DFT results

r2SCAN on r2SCAN+rVV10 geometries run on bare (100)-oriented copper surface, surface Cu atom (bonded to 8 Cu, and to C of the adsorbate; 0.1 Å above the adsorbate-free surface's top heavy atom; one of 2 alike) beside reacted MgCp2 (split into C5H5Mg (on Cu) and C5H5 (on Cu)), 0.99 nm⁻² coverage (remark: other products may be lower) finished: initial-state Bader charge of Cu (no core hole) = 0.14 e, Bader atomic charge q(Cu) in the core-hole final state, hole charge counted = 0.62 e